Simulation summary

1. adsorbate-free Al(111) surface, ordered monolayer of the carboxylic acid C12H24O3 (R-COOH → RCOO* + ½ H2, R = 11-hydroxyundecyl), 4.84 molecules per nm², 1 per cell: rev-vdW-DF2 (remark: this kind of calculation missed its lab check; such tilts were far too large) angle between the chain axis and the surface normal 35 °